- Cd4I5Br3 [Pm]: HSE06+D3 ΔH_mix relative to CdBr2 (R-3m) and CdI2 (R-3m) 6.048 meV per atom